DFT results

Ar at the coincidence interface of Cu(111) with N-terminated TiN(111), one solute atom per 0.66 nm², matched at 4:3 surface cells, rotated by 30°, TiN strained by -2.4% and -2.4% by r²SCAN (remark: this method missed its lab check; an idealized interface, with no sites tried inside the TiN) → Rice-Wang embrittlement energy per solute atom, signed negative for embrittlers and positive for cohesion enhancers, solute ending up on the TiN fracture surface -5.26 eV, ΔW<sub>sep</sub> (solute on the TiN fracture surface) -1.27 J m⁻²
WSi2 [I4/mmm], N trapped at a vacancy of W by RPBE on rescaled r2SCAN geometries (remark: not checked against measurements) → log₁₀(N<sub>vac</sub>/N<sub>host</sub>) for a trapped N fraction of 0.5 at T = 100 °C -30.9, log₁₀(N<sub>vac</sub>/N<sub>host</sub>) for a trapped N fraction of 0.5 at T = 400 °C -17.6, log₁₀(N<sub>vac</sub>/N<sub>host</sub>) for a trapped N fraction of 0.5 at T = 800 °C -11.4
amorphous In-Ga-Zn oxide (In:Ga:Zn = 3:2:1), O atom (bonded to 2 In, 1 Ga and 1 Zn; 3.66 Å from the defect) at interstitial H (charge +1; as a hydroxyl; nearest metals Zn at 2.3 Å, Ga at 2.4 Å, In at 2.6 Å, Ga at 3.0 Å and In at 3.0 Å) by HSE06 on r2SCAN geometries (remark: such values missed their lab check; a learned potential made the glass) → C_Q(¹⁷O) -2.67 MHz
the reaction Ru(Me-amd)2(CO)2* → Ru(Me-amd)2(CO)* + CO* on Al-terminated RuAl(100) precovered with 13.6 H per nm², 1.61 nm² cell, Me-amd: N,N'-dimethylacetamidinate by harmonic transition-state theory on r2SCAN+rVV10//rev-vdW-DF2 (remark: the same calculation in rev-vdW-DF2 missed its lab check on clean surfaces' barriers; the barrier may be far too high, as the path may not begin at the reactant's lowest pose; the saddle is mainly another motion than the bond's breaking; may be too fast, as any rise to the separated fragments isn't counted) → log10 of the forward rate constant in s⁻¹ at 200 °C -1.0, log10 of the forward rate constant in s⁻¹ at 300 °C 1.4, log10 of the forward rate constant in s⁻¹ at 400 °C 3.1, log₁₀ of the reaction probability per gas-surface collision at 300 °C, without blocking by the layer 0.0
wurtzite GaN with Be on 25% of the cation sites and Hf on 25% of the cation sites, stress-free, one quasi-random Ga24Be12Hf12N48 cell, lowest unconstrained path found for polarization reversal in 48 formula units by r2SCAN+rVV10 → saddle-point volume per cation site 22.73 Å³, transition-state c/a ratio 1.532, calculated band gap (at the transition state) 2.47 eV
RuOF<sub>4</sub>* dissociation to RuOF<sub>3</sub>* + F* on Al/Ru(0001) with 13.8 Al atoms/nm², supercell area of 1.02 nm² by optB88-vdW//rev-vdW-DF2 (remark: the same calculation in rev-vdW-DF2 missed its lab check on clean surfaces' barriers; an adsorbed state may be short-lived; it may split as it lands; further bonds break past the saddle) → E<sub>a</sub> from the adsorbed reactant 0.20 eV
hydroxylated monoclinic HfO<sub>2</sub>(-111) with terminal and bridging OH densities of 2.3 and 2.3 nm⁻² respectively, band of the bend of OH bonded to Hf (one mode per cell) at the reacting site before the step O-H* + ZrCl4 → O-ZrCl3* + HCl, 1.3 nm² surface cell by rev-vdW-DF2 (remark: such values missed their lab check in r2SCAN+rVV10) → band position (harmonic approximation) 680 cm^-1
clean Cu(111) surface, C atom (bonded to 3 H and C) of intact adsorbed C2H5, surface coverage 1.14 nm⁻² by r2SCAN ΔSCF on r2SCAN+rVV10 geometries (remark: not checked against measurements) → shift in C 1s core ionisation energy (binding energy plus adsorbate-free surface work function) relative to carbon attached to 4 H in CH<sub>4</sub> gas -1.61 eV, carbon 1s chemical shift (initial-state part, relative to carbon bonded to 4 H in CH<sub>4</sub> vapour, after adding the work function of the surface without adsorbates) 1.37 eV, final-state (FS) term of the C 1s CLS (ref. C bound to 4 H in CH<sub>4</sub> gas, adsorbate-free surface WF added) -2.98 eV
rutile germanium oxide, Ga<sub>Ge</sub>, defect charge of -1 by r2SCAN + T-matrix (remark: not checked against measurements; the defect's scattering is probably a little low; a charged defect's resonance can depend on the cell's size) → lowest resonant phonon-scattering frequency, sharp or broad, from the scattering phase shifts 9.3 THz
Ni atom inserted into amorphous WO<sub>3</sub>, averaged over cells with only the lowest-energy site of each counted by DD-PBE0 on r2SCAN geometries (remark: not checked against measurements; a learned potential made the glass; charge or spin leaves the guest in some cells; this method may prefer other sites) → E(+3/+2) - E<sub>VBM</sub> 1.31 eV
CH<sub>2</sub>CHCH<sub>2</sub> on θ-CuAl<sub>2</sub>(101), Al/Cu termination by rev-vdW-DF2 (remark: the surface itself rearranges) → Bader net charge Q<sub>ads</sub> -0.67 e, ΔWF on adsorption, 1.41 nm² per adsorbate -0.27 eV, highest harmonic vibrational frequency of the adsorbate 3121 cm^-1
low-density amorphous InGaZnO<sub>4</sub> (5.53 g/cm³), In atom (bonded to 5 O; to 6 O without the defect; 2.43 Å from the defect) at an O vacancy holding two H (charge 0; as two H on metals; the missing O was bonded to 3 In and 1 Ga; nearest metals Ga at 1.9 Å, In at 2.3 Å, In at 2.4 Å, In at 2.8 Å and Zn at 3.3 Å) by LAK on r2SCAN geometries (remark: such values missed their lab check, which had only other elements; a learned potential made the glass; includes a lasting rearrangement of the glass) → C_Q(¹¹⁵In) -260 MHz
ordered Hf<sub>0.5</sub>Zr<sub>0.5</sub>O<sub>2</sub> [Pc], Ta<sub>Hf</sub>-H<sub>i</sub> pair, net magnetization 0 μB (q = -2), 1 μB (q = -3) by r²SCAN (remark: the host also self-traps holes; such energies were too low in their lab check) → E<sub>em</sub> for hole capture at q = -3 (vertical, if radiative) 3.64 eV
the aqueous cleavage of the Ge-Ge bond of GeH2(GeH3)-GeH3 (a cluster model of germanium) by HF, no further explicit waters, etchant at 1 mol/L, direct path with no adduct by ωB97M-V/SMD//B3LYP-D4 (remark: this method missed its lab check; ωB97M-V's barriers for Ge and SiGe are far above those from measured etch rates) → Gibbs free energy of activation ΔG‡ at 25 °C for the greatest climb from the reactants or any previously reached minimum 193.7 kJ/mol, log10(k<sub>Eyring</sub>/s⁻¹) per bond at 25 °C with 1 mol/L etchant -21.1, log_10 of the per-bond second-order Eyring rate constant (M⁻¹ s⁻¹) at 25 °C in the dilute limit -21.1
Co [P63/mmc], in biaxial tension in (10-10), equal strains in the plane, free along its normal by GGA-PBEsol (remark: not checked against measurements; approximate; only a few wavevectors were tested) → σ<sub>true</sub> at first loss of stability (by phonon softening) 21.1 GPa, biaxial engineering strain at first instability 6.8 %
c-boron nitride, Si<sub>B</sub>-v<sub>B</sub> pair, charge state -2, Cs symmetry by PBEsol at r2SCAN's lattice → defect bond length d_Si-N (shortest) 1.609 Å